First-principles data

triclinic SiGe3S4Se4 (P1, triclinic), neutral vacant Ge site (site 2 of 3), 36-atom cell, from the pure elements by PET-OMat-S (machine-learned potential) → formation energy 2.85 eV
monoclinic YSc2Al3N6 (C2, monoclinic), neutral H at an interstitial site, 36-atom cell by DFT (PBEsol) → largest shift of a host atom 0.282 Å